DFT results

Q: What does DFT-HSE06 give for Li on C's site in C (Fd-3m) (charge +1, spin 1, about C3v symmetry) (remark: may be spin-contaminated)?
A: The integrated spin density summed over all C sites is 1.78 electrons and the integrated spin density summed over all Li sites is 0.22 electrons.

Task: estimate the PBEsol ΔSCF on r2SCAN+rVV10 geometries result for a surface Si atom (bonded to Si and 4 Ti, and to Ta of the adsorbate; level with the adsorbate-free surface's top heavy atom) beside intact adsorbed Ta(NtBu)(NEt2)3 on clean C54-TiSi<sub>2</sub>(001) (coverage 0.64 per nm²) (remark: its lab check passed, but had no case like this; the thin slab distorts; the surface is metastable, as it has a lower form; partly dissociated, with a bond stretched by over 18%; at best metastable, as a reacted form is lower; a bond of the surface opens).
Answer: BE(Si 2p3/2) relative to the Fermi edge with single-line experimental calibration 99.17 eV and Si 2p3/2 binding energy shift relative to the substrate peak 0.01 eV

Task: estimate the r2SCAN+rVV10 result for the reaction Si-Si + H2S → Si-SH + H-Si of one molecule with one Si-Si bond in hydrogenated amorphous silicon carbide (SiC:H) with 42% H (modelled as Si40C44H60) (at one 2.31 Å bond picked as typical, with the attacked Si bonded to 1 H, 2 C and 1 Si, and the leaving Si to 2 C and 2 Si at angles of 103°, 113° and 114° to the bond, at the transition state) (remark: the glass is a bond-switching model; other bonds change too).
Answer: imaginary vibrational frequency with the remaining glass atoms frozen 703 cm^-1, distance of the leaving Si from the Si under attack 2.60 Å, d(Si–S) between the attacked atom and the S from the molecule 2.69 Å, d(S_molecule–H_transferred) 2.09 Å and d(Si_leaving–H_transferred) 1.85 Å

Task: estimate the HSE06 on r2SCAN geometries result for an O atom (bonded to 3 In and 1 Zn; 2.66 Å from the defect) at an O vacancy holding one H (charge +1; as H on metal; the missing O was bonded to 1 In, 1 Ga and 2 Zn; nearest metals Ga at 1.8 Å, Zn at 2.2 Å, In at 2.5 Å, Zn at 2.9 Å and Ga at 3.2 Å) in a-In–Ga–Zn–O with cation ratio In:Ga:Zn = 1:1:2 (remark: such values missed their lab check; a learned potential made the glass; the sign means little, as η is near 1).
Answer: NQCC C_Q for ¹⁷O -1.73 MHz

Q: What does r2SCAN molecular dynamics give for the recoil ejection of H from the surface of H-terminated Si(110) with an additional 1.6 H per nm² (kick along the outward normal to the H atom, which has 1 H-Si bond to the surface and is outermost, 1.25 nm² cell at 0 K, one trajectory after a recoil of 3.901 eV)?
A: The maximum restoring force F<sub>max</sub> on H is 2.87 eV/Å, the upward displacement of the H atom at maximum force is 0.62 Å, the polar ejection angle θ as the H clears the surface is 33 deg, the lateral KE of the ejected H as it comes clear is 0.08 eV, the kinetic energy of the substrate when H clears the surface is 0.04 eV and the max atomic displacement (slab atoms, at the time of H escape) is 0.08 Å.

Task: estimate the r2SCAN+rVV10 result for a C atom (bonded to H and 3 F) of intact adsorbed CHF3 on clean m-ZrO<sub>2</sub>(-111) (coverage 0.75 per nm²).
Answer: bond length d(C-H) 1.10 Å, minimum C–F bond length 1.32 Å, maximum bond distance r<sub>max</sub>(C–F) 1.37 Å and height above the topmost non-hydrogen atom of the adsorbate-free surface 1.7 Å

Task: estimate the DFT-PBEsol result for the band of the skeletal bend at N bonded to two C, Hf and Zn (mixed with the skeletal bend at Hf bonded to three N and O; Zn-N stretch of N bonded to two C, Hf and Zn; one mode per cell) at the reacting site after the step Zn-O-H* + Hf(NMe2)4 → Zn-O-Hf(NMe2)3* + HNMe2 (earlier: ZnMe2 binds at O-H and loses Me as CH4, then H2O replaces the grafted group's Me with OH, releasing CH4) on α-cristobalite SiO<sub>2</sub>(101) slab bearing 4.9 single silanols (≡Si-OH) per square nanometer of surface (1.6 nm² cell) (remark: such values missed their lab check in r2SCAN+rVV10; the product may have lower forms).
Answer: harm. freq. 366 cm^-1

Task: estimate the LAK on r2SCAN geometries result for an O atom (bonded to 1 In and 2 Ga; 2.42 Å from the defect) at an O vacancy holding one H (charge -1; as H on metal; the missing O was bonded to 1 In and 2 Ga; nearest metals Ga at 1.7 Å, In at 1.9 Å, Ga at 2.1 Å, Ga at 3.1 Å and Ga at 3.6 Å) in amorphous indium gallium oxide with an atomic In:Ga ratio of 1:5 (remark: such values missed their lab check; a learned potential made the glass; metals trap two of the electrons, and in HSE06 such forms are almost never as stable as charge +1).
Answer: NQCC C_Q for ¹⁷O 5.78 MHz

Q: What does r2SCAN with half a core hole give for an O atom (neighbours In at 2.07 Å (which has 5 O), In at 2.19 Å (6 O), In at 2.29 Å (6 O), In at 2.40 Å (6 O)) in amorphous In-Zn oxide (In:Zn = 2:1) (defect-free, quenched sample 5, 1 eV broadening, energy scale calibrated to ZnO's measured peak) (remark: such values missed their lab check; a learned potential made the glass)?
A: The O K-edge absorption onset at a cross section of 0.25 Mb is 530.45 eV, the centre of gravity of the oxygen K-edge X-ray absorption spectrum over 528–548 eV is 538.22 eV, the O K-edge XAS peak position (1st of 3 peaks) is 532.7 eV, the O K-edge XAS peak position (peak 2 of 3) is 537.9 eV and the position of the 3rd of 3 oxygen K-edge X-ray absorption peaks is 539.8 eV.

Task: estimate the ωB97M-V/C-PCM//B3LYP-D4 result for the aqueous oxidation of the Si-H bond of Si-H on the dimer of a nine-atom cage cut from Si(100) and capped with H (a cluster model of silicon) by H2O2 with NH3 (3 further explicit waters, etchant at 1 mol/L, its parts already together, multistep oxidation) (remark: this method missed its lab check; the change with temperature is unreliable; probably too high, as this functional overestimates saddles with a long O-O bond).
Answer: per-bond log10 TST rate (rate in s⁻¹) for 1 M preassociated etchant at T = 80 °C -6.9

Task: estimate the r2SCAN on r2SCAN+rVV10 geometries result for a surface O atom (bonded to 2 Hf, and to Ga of the adsorbate; level with the adsorbate-free surface's top heavy atom) beside the adsorbed product of the step GaEt3 → GaEt2* + Et* on bare monoclinic HfO2(-111) (coverage 0.76 per nm²) (remark: the product may have lower forms).
Answer: ground-state q<sub>Bader</sub>(O) -1.29 e and Bader charge on O in the core-hole state, including the charge of the hole -0.78 e

Task: estimate the DFT-r2SCAN result for the Ru-Cl pair (Ru on Mo's site and Cl on Mo's site) in Mo (Im-3m) (108-site supercell, 4.76 Å apart, on lattice sites 4.46 Å apart, sharing no host neighbours).
Answer: minimum Cl-Mo distance 2.51 Å and offset Δr(Cl) from the lattice site 0.41 Å

Q: What does r2SCAN+rVV10 give for a C atom (bonded to 2 H, C and Ga, and to W of the surface; one of 3 alike) of intact adsorbed GaEt3 on clean W(110) (coverage 0.88 per nm²) (remark: at best metastable, as a reacted form is lower)?
A: The minimum C–H bond length is 1.09 Å, the maximum bond distance r<sub>max</sub>(C–H) is 1.14 Å, the d(C–C) is 1.52 Å, the bond length d(C-Ga) is 2.02 Å, the r(C_ads–W_surf) is 2.63 Å and the height above the topmost non-hydrogen atom of the adsorbate-free surface is 2.7 Å.

Q: What does DFT-r2SCAN give for an O atom (bonded to 2 In and 2 Zn; 3.73 Å from the defect) at interstitial H (charge +1; as a hydroxyl; nearest metals Zn at 2.3 Å, Zn at 2.3 Å, In at 2.5 Å, In at 2.6 Å and In at 2.7 Å) in amorphous indium zinc oxide with an atomic In:Zn ratio of 5:1 (remark: not checked against measurements; a learned potential made the glass; without the cell's charged background, about 0.2 eV higher per unit of positive charge; with the core hole its sign may differ)?
A: The initial-state O 1s core-level binding energy shift relative to the O average in the defect-free film is -0.14 eV and the initial-state O 1s core-level binding energy shift relative to the same atom in the defect-free structure is 0.22 eV.

Q: What does r2SCAN+rVV10 give for the etch step *Ti + *OH + HF(g) + NH3(g) → *Ti-F + H2O(g) + NH3(g) (HF turning OH into H2O, with NH3 as the proton's relay, with its F going to Ti) on hydroxylated tetragonal SrTiO<sub>3</sub> (001), SrO termination, with bridging OH (shared by two Sr) at 3.3 per nm² and lattice OH at 3.3 per nm² (1.21 nm² cell) (remark: not checked against measurements; a higher saddle may lie on the way; the saddle covers only a later part of the step; the saddle covers only part of the step; the surface is metastable, as it has a lower form)?
A: The backward barrier from the adsorbed product state is 0.11 eV.

Task: estimate the r2SCAN+rVV10 result for one F atom on free-standing graphene with a six-atom hole (one ring) whose 6 rim atoms are replaced by N (where it lands).
Answer: highest harmonic vibrational frequency of the guest (sheet fixed) 526 cm^-1, harmonic wavenumber ν̃ of the 2nd highest guest mode (rigid membrane) 255 cm^-1 and 3rd highest guest harmonic frequency in the rigid-membrane approximation 248 cm^-1

Q: What does r2SCAN with half a core hole give for an O atom (of a hydroxyl; neighbours Ga at 2.00 Å (which has 5 O), In at 2.13 Å (5 O), In at 2.47 Å (5 O); H at 1.000 Å; 1.0 Å from the defect) at interstitial H (charge +1; as a hydroxyl; nearest metals Zn at 2.5 Å, Ga at 2.5 Å, Zn at 2.5 Å, In at 2.7 Å and In at 2.7 Å) in a-In–Ga–Zn–O with cation ratio In:Ga:Zn = 2:1:2 (1 eV broadening, energy scale calibrated to ZnO's measured peak) (remark: such values missed their lab check; a learned potential made the glass; includes a lasting rearrangement of the glass)?
A: The O K-edge absorption onset at a cross section of 0.25 Mb is 533.07 eV, the centre of gravity of the oxygen K-edge X-ray absorption spectrum over 528–548 eV is 540.42 eV, the O K-edge XAS peak position (1st of 2 peaks) is 537.3 eV and the O K-edge XAS peak position (peak 2 of 2) is 540.8 eV.

Q: What does PBEsol ΔSCF on r2SCAN+rVV10 geometries give for a C atom (in C9H21O3Ti; bonded to H, O and 2 C; C-O 1.44 Å, C-C 1.51 to 1.52 Å; one of 2 alike) of the adsorbed product of the step O-H* + Ti(OiPr)4 → O-Ti(OiPr)3* + iPrOH on hydroxyl-terminated beta-Ga<sub>2</sub>O<sub>3</sub> (010) surface carrying 5.8 OH/nm² at terminal sites and 5.8 OH/nm² at bridging sites (coverage 0.73 per nm²) (remark: not checked against measurements; the product may have lower forms)?
A: The core-level C 1s binding-energy shift (relative to C bonded to H, O and 2 C in gaseous Ti(OiPr)4) is -0.61 eV.

Task: estimate the r2SCAN + harmonic transition-state theory result for the oxygen monovacancy in the near-interface region of HfO<sub>2</sub>/SiO<sub>2</sub> on (001) Si<sub>0.75</sub>Ge<sub>0.25</sub> under Si-matched in-plane strain (0.7 Å into the amorphous SiO2 from interface 1, the upper (001) face of Si0.75Ge0.25 against SiO2, total charge 0, reaction: Si-Si + HF → Si-F + H-Si) (remark: one path at one site in one model; only H's modes are counted; no tunnelling; not checked against measurements).
Answer: deuterium kinetic isotope effect (k<sub>H</sub>/k<sub>D</sub>) on the forward rate constant at 125 °C 4.7 and deuterium kinetic isotope effect (k<sub>H</sub>/k<sub>D</sub>) on the forward rate constant at 400 °C 2.6

Q: What does transition-state theory on r2SCAN+rVV10 give for the reaction AsH2C(CH3)3(g) + CH3* → AsHC(CH3)3* + CH4(g) (exchange with a surface group; the molecule's H atom bonds to the surface group's C atom, and the rest of the molecule stays on the surface) at a surface Ga atom on otherwise clean GaSb(110) (a neighbouring Sb bears H, 1.58 nm² cell) (remark: not checked against measurements)?
A: The log₁₀ of the first-order rate constant for reaction from the adsorbed state, in s⁻¹, at 400 °C is 3.5, the log₁₀ of the first-order rate constant for reaction from the adsorbed state, in s⁻¹, at 550 °C is 5.1 and the log₁₀ of the first-order rate constant for reaction from the adsorbed state, in s⁻¹, at 700 °C is 6.2.

Task: estimate the optB88-vdW//rev-vdW-DF2 result for Rh(CH<sub>2</sub>CHCH<sub>2</sub>)(CO)<sub>2</sub>* → Rh(CO)<sub>2</sub>* + CH<sub>2</sub>CHCH<sub>2</sub>* on NH-precovered Rh(111) (6.0 NH/nm²) (1.01 nm² cell) (remark: the same calculation in rev-vdW-DF2 missed its lab check on clean surfaces' barriers; the layer rearranges into a higher form than its reference, and a lower one may exist; the barrier may be too high, as the path starts above the reactants' lowest state; DFT didn't follow the whole path).
Answer: reaction barrier measured from the adsorbed reactant 1.33 eV

Task: estimate the r2SCAN+rVV10 result for SiH<sub>2</sub>Cl<sub>2</sub> on the fluorinated (111) surface of bixbyite In<sub>2</sub>O<sub>3</sub> carrying 10.1 F atoms per nm² (coverage 0.56 per nm², intact) (remark: one of several forms of this termination; at best metastable, as a reacted form is lower in r2SCAN+rVV10).
Answer: shortest Cl-In bond length between adsorbate and surface 2.69 Å, shortest Si-F bond length between adsorbate and surface 1.92 Å, largest adsorption-induced change in Si-Cl bond length 0.130 Å and largest adsorption-induced change in Si-H bond length 0.012 Å

Q: What does DFT-r2SCAN give for interstitial H in amorphous In-Ga-Sn oxide (In:Ga:Sn = 1:1:1) (mean over sites) (remark: a learned potential made the glass; probably too shallow; leaves out levels buried in the valence band, so may be too shallow)?
A: The occupied H single-particle level referenced to the conduction band edge, charge -1 is -1.01 eV.

Q: What does RPBE//r2SCAN+rVV10 give for the reaction OH* + AcOH → OAc* + H2O (surface group's replacement) on hydroxylated anatase TiO<sub>2</sub>(001), OH_t density = 4.7 nm⁻² (t = terminal) (1.28 nm² cell) (remark: not checked against measurements; a higher saddle may lie on the way; the saddle covers only a later part of the step)?
A: The transition-state energy relative to the adsorbed state is 0.71 eV, the ΔE‡ measured from the infinitely separated reactants is 0.41 eV and the E<sub>a</sub>,overall incl. desorption (largest energy increase from any state to a later one) is 0.84 eV.

Task: estimate the DFT-r2SCAN result for an As substitutional on Al (As<sub>Al</sub>) in wurtzite aluminum nitride (net spin 0 μB at charge 0 and 1 μB at charge -1) (remark: one charge is never the lowest (negative U); such values missed their lab check).
Answer: reorganization energy in charge state 0, from the optimized geometry of charge state -1 1.50 eV, dimensionless Huang–Rhys coupling constant S for the defect relaxing in charge state 0 from its charge -1 geometry 35, effective phonon energy ħΩ in charge state 0, along the 0/-1 configuration coordinate 40 meV, reorganization energy in charge state -1, from the optimized geometry of charge state 0 1.45 eV, dimensionless Huang–Rhys coupling constant S for the defect relaxing in charge state -1 from its charge 0 geometry 43 and effective phonon energy ħΩ in charge state -1, along the 0/-1 configuration coordinate 30 meV

Task: estimate the HSE06 on r2SCAN geometries result for an In atom (with a share of the trapped electrons; neighbours O at 2.06, 2.09 and 2.31 Å; nearest metal Zn at 2.56 Å; 3.11 Å from the defect) at interstitial H (charge -1; as a hydroxyl; nearest metals Zn at 2.5 Å, Zn at 2.7 Å, In at 2.8 Å, Zn at 2.8 Å and In at 3.1 Å) in amorphous indium zinc oxide with an atomic In:Zn ratio of 1:2 (remark: such values missed their lab check, which had only other elements; a learned potential made the glass; it may ionize in a larger cell; metals trap two of the electrons, and in HSE06 such forms are almost never as stable as charge +1; includes a lasting rearrangement of the glass).
Answer: quadrupole coupling constant C_Q of ¹¹⁵In -448 MHz and EFG asymmetry parameter η 0.64

Q: What does HISS give for C on O's site next to interstitial H in α-Al2O3 (R-3c) (net spin 1 μB at charge 0 and 0 μB at charge -1)?
A: The total mass-weighted distortion ΔQ (0/-1) is 1.63 amu^½ Å and the largest atomic displacement between the 0 and -1 charge states is 0.59 Å.

Task: estimate the optB88-vdW//rev-vdW-DF2 result for SiH3N(CH3)2 adsorbed on Si-terminated CoSi2(111) precovered with 2.7 Me-amd per nm² (1.49 nm² cell, Me-amd: N,N'-dimethylacetamidinate) (remark: the same calculation in rev-vdW-DF2 missed its lab check on clean surfaces; an adsorbed state may be short-lived; the layer has a lower arrangement that the search missed).
Answer: adsorbate binding energy (negative = attractive) -0.59 eV

Task: estimate the PBE0-D3(BJ)//ωB97X-D3(BJ) result for the gas-phase ion-pair formation e⁻ + Mg(NHMe)(NEtMe) → Mg(NEtMe)⁻ + NHMe⁺ (rearranged) + e⁻ (remark: not checked against measurements).
Answer: thermodynamic energy threshold E<sub>thr</sub> at 0 K 7.99 eV

Task: estimate the B3LYP-D4/C-PCM result for the first TS of the aqueous TaO(OH)<sub>2</sub>-OTaO(OH)<sub>2</sub> + HF reaction (Ta-O bond breaking, cluster model of Ta<sub>2</sub>O<sub>5</sub>) (2 further explicit waters, etchant at 1 mol/L, a path on which the metal first binds the new group; at this point: Ta-F forms and H transfer).
Answer: Ta-O bond distance (bond to the leaving group) 1.917 Å, magnitude of the imaginary vibrational frequency 136 cm^-1, forming Ta–F bond distance 2.791 Å and ∠(incoming group···central atom–leaving group) 73 deg

Q: What does DFT-HSE06 give for interstitial H in amorphous InGaZnO4 of low density (5.24 g/cm³) (168-atom sample no. 3, Fermi level at the conduction band minimum, against ½H2) (remark: a learned potential made the glass; the activation energy is too high, to judge by measurements)?
A: The sum of the lowest formation energy and the long-range migration barrier, charge +1 is -0.01 eV.

Task: estimate the optB88-vdW//rev-vdW-DF2 result for the dissociation of adsorbed CoH(PF<sub>3</sub>)<sub>4</sub> into adsorbed CoH(PF<sub>3</sub>)<sub>3</sub> and PF<sub>3</sub> on mixed Co/Si-terminated CoSi(100) precovered with 20.5 cobalt atoms per nm² (1.56 nm² cell) (remark: the same calculation in rev-vdW-DF2 missed its lab check on clean surfaces' barriers; it may split as it lands; the path may rise further; only an estimate, as no saddle converged; further bonds break past the saddle).
Answer: reaction barrier measured from the adsorbed reactant 0.38 eV